monoclinic RbMgNbO₄ [P2₁/m] by r²SCAN+rVV10 → shear modulus 37.5 GPa, Young's modulus 96.5 GPa
tetragonal La₂CdSb₄ [P4̄m2] by r²SCAN+rVV10 → density 6.89 g/cm³, energy above competing phases 15 meV/atom, cohesive energy 3.92 eV/atom, states at Fermi level 0.28 per eV per atom
orthorhombic cobalt(II) oxide [C222₁] by r²SCAN+U → magnetisation 0.00 T, lead of parallel spins over the best other order -56.2 meV per magnetic atom
cubic CoRuP [F4̄3m] by r2SCAN meta-GGA → shear modulus 67 GPa, Young's modulus 182 GPa